When an As_C center in 4H-SiC (P6_3mc, no. 186) (site 2b, first coordination shell 4 × Si, average site–Si distance 1.88 Å) is calculated with HSE06 (remark: a further charge may be stable; this method missed its lab check), the q_max (stable charge states) is 1 e and the lowest stable charge state is 0.00 e. When a C_i center in ordered Hf0.5Zr0.5O2 (P2_1, no. 4) (alloy with an ordered atomic arrangement) is calculated with DD-RSH-CAM (remark: a lower state may be missing; this method missed its lab check), the q_max (stable charge states) is 4 e and the lowest stable charge state is -2 e. We ran r2SCAN with HSE06 band edges on interstitial B in zinc-blende AlAs (F-43m) (remark: a lower state may be missing; the guest may have taken a host atom's site) and found that its q_max (stable charge states) is 3 e. When an Au_Zr center in ferroelectric orthorhombic ZrO2 is calculated with DD-RSH-CAM, the q_max (stable charge states) is 1 e and the lowest stable charge state is -3 e. We ran DD-RSH-CAM on a C_O center in hafnon (HfSiO4) and found that its q_max (stable charge states) is 6 e and its lowest stable charge state is -2 e. When Si on O's site in HfO2 (Pca21) (on the 4a site with 3 Hf + 1 O neighbours at a mean 2.21 Å) is calculated with r2SCAN with HSE06 band edges (remark: a further charge may be stable), the q_max (stable charge states) is 6 e and the lowest stable charge state is -2 e. When an As_i center in ceria (CeO2) is calculated with HSE06 (remark: a lower state may be missing; a further charge may be stable; this method missed its lab check), the q_max (stable charge states) is 5 e and the lowest stable charge state is -1 e. When interstitial N in 2H-MoSe2 (P63/mmc) is calculated with DD-RSH-CAM (remark: a lower state may be missing; this method missed its lab check), the q_max (stable charge states) is 1 e and the lowest stable charge state is -1 e. We ran HSE06 on a Fe_Cd center in zinc-blende CdS (remark: this method missed its lab check) and found that its q_max (stable charge states) is 1 e and its lowest stable charge state is 0.00 e. We ran DD-RSH-CAM on a Pt_Ta center in B-Ta2O5 (C2/c, no. 15) (remark: the carriers may be the host's own; a charge may not be stable; a further charge may be stable) and found that its q_max (stable charge states) is 3 e. When a Ge_Al center in YAl3N4 (Cm, no. 8) (chemically ordered alloy, 2a site, 4 N neighbors, mean bond length 1.96 Å) is calculated with HSE06 (remark: this method missed its lab check), the q_max (stable charge states) is 1 e and the lowest stable charge state is -1 e. We ran DD-RSH-CAM on a Ti_Ga center in beta-Ga2O3 (C2/m, no. 12) (Wyckoff letter i, multiplicity 4, bonded to 6 O, mean bond length 2.00 Å) (remark: a further charge may be stable; this method missed its lab check) and found that its q_max (stable charge states) is 1 e and its lowest stable charge state is 0.00 e. When a P_B center in c-BAs is calculated with r2SCAN with HSE06 band edges, the q_max (stable charge states) is 2 e and the lowest stable charge state is 0.00 e. When Sn on P's site in zinc-blende GaP (F-43m) is calculated with HSE06 (remark: not checked against measurements), the q_max (stable charge states) is 1 e and the lowest stable charge state is -1 e. We ran HSE06 on a Ni_C center in diamond (C) (remark: a charge may not be stable; this method missed its lab check) and found that its q_max (stable charge states) is 2 e. When an O_i center in wurtzite AlN is calculated with r2SCAN with HSE06 band edges (remark: a lower state may be missing), the q_max (stable charge states) is 1 e and the lowest stable charge state is -2 e.